DFT results

orthorhombic YSi (Cmcm, #63), off-stoichiometric, +0.2 at.% Si / r2SCAN + dilute-defect thermodynamics (remark: this method missed its lab check on diffusion in compounds) / apparent activation energy for b-axis diffusion at 300 °C, Y interstitial mechanism, formation plus migration: 9.38 eV